SevenNet-0 (machine-learned potential) run on orthorhombic IrMoO5 (#38) (remark: without LO-TO splitting) finished: highest-frequency Γ mode without LO–TO splitting = 749 cm^-1
PET-MAD-S 1.6 (machine-learned potential) run on trigonal NbRu3Al2 (#164) (remark: without LO-TO splitting) finished: highest-frequency Γ mode without LO–TO splitting = 312 cm^-1
SevenNet-0+D3(BJ) (machine-learned potential) run on monoclinic InGaAlP3 (#8) (remark: without LO-TO splitting) finished: highest-frequency Γ mode without LO–TO splitting = 405 cm^-1
PET-OMAD-S+D3(BJ) (machine-learned potential) run on monoclinic In4TeSe2S (#8) (remark: without LO-TO splitting) finished: highest-frequency Γ mode without LO–TO splitting = 273 cm^-1
PET-OMat-S (machine-learned potential) run on monoclinic Ge2BiSbTe5 (#8) (remark: without LO-TO splitting) finished: highest-frequency Γ mode without LO–TO splitting = 166 cm^-1
PBEsol run on FePdAs2Se2 (P21) (remark: without LO-TO splitting) finished: highest-frequency Γ mode without LO–TO splitting = 309 cm^-1
MACE-MPA-0 (machine-learned potential) run on tetragonal Sr2HfTiO6 (#87) (remark: without LO-TO splitting) finished: highest-frequency Γ mode without LO–TO splitting = 795 cm^-1
PBE run on monoclinic SnGeSb2Te5 (#8) (remark: without LO-TO splitting) finished: highest-frequency Γ mode without LO–TO splitting = 139 cm^-1
PET-OMAD-S (machine-learned potential) run on tetragonal HfZrN2 (#141) (remark: without LO-TO splitting) finished: highest-frequency Γ mode without LO–TO splitting = 530 cm^-1
EAM (force field) run on trigonal PtCuAl3 (#156) (remark: doubtful: it relaxed to a cell whose proportions differ from the given one's by over 8%; without LO-TO splitting) finished: highest-frequency Γ mode without LO–TO splitting = 332 cm^-1
PET-OMat-S+D3(BJ) (machine-learned potential) run on tetragonal Ga2AlAs2Sb (#119) (remark: without LO-TO splitting) finished: highest-frequency Γ mode without LO–TO splitting = 359 cm^-1
PBE run on trigonal CuGaSSe (#156) (remark: without LO-TO splitting) finished: highest-frequency Γ mode without LO–TO splitting = 268 cm^-1
PET-MAD-S 1.6 (machine-learned potential) run on rhombohedral PdZnAl4 (#166) (remark: without LO-TO splitting) finished: highest-frequency Γ mode without LO–TO splitting = 303 cm^-1
PET-OMat-S+D3(BJ) (machine-learned potential) run on monoclinic Ge5SiP6 (#8) (remark: without LO-TO splitting) finished: highest-frequency Γ mode without LO–TO splitting = 472 cm^-1
PBEsol run on orthorhombic TaNb3N4 (#44) (remark: without LO-TO splitting) finished: highest-frequency Γ mode without LO–TO splitting = 664 cm^-1
PET-OMAD-S+D3(BJ) (machine-learned potential) run on monoclinic Hf2Zr3S10 (#12) (remark: without LO-TO splitting) finished: highest-frequency Γ mode without LO–TO splitting = 340 cm^-1